Simulation summary

Q: What does PBEsol ΔSCF on r2SCAN+rVV10 geometries give for a Si atom (in H3OSi; bonded to 2 H and O, and to 2 O of the surface) of the adsorbed product of the step O-SiH2(NHtBu)* + H2O → O-SiH2(OH)* + tBuNH2 (earlier: SiH2(NHtBu)2 binds at O-H and loses NHtBu as tBuNH2) on monoclinic HfO2(-111) hydroxylated to 2.3 bridged and 2.3 terminal OH groups/nm² (adsorption density 0.76 nm⁻²) (remark: not checked against measurements; the product may have lower forms)?
A: The core-level Si 2p3/2 binding-energy shift (relative to Si bonded to 2 H and 2 N in gaseous SiH2(NHtBu)2) is 0.34 eV.